We ran MS2 on ordered PdIn₀.₅Al₁.₅ (space group Fmm2) (+2% (100) biaxial strain) and found that its electronic density of states near the Fermi level (within about 0.2 eV) is 0.398 states/eV per atom.